DFT results

| formula | symmetry | theory | E_form [eV/atom] | expt. |
|---|---|---|---|---|
| Rh2Pt9Cu | P4/mmm | r2SCAN meta-GGA | -0.05 | - |
| spessartine (Mn3Al2Si3O12) | - | r2SCAN+U | -2.90 | formation enthalpy -5693.6 kJ/mol (spessartine, 298 K) |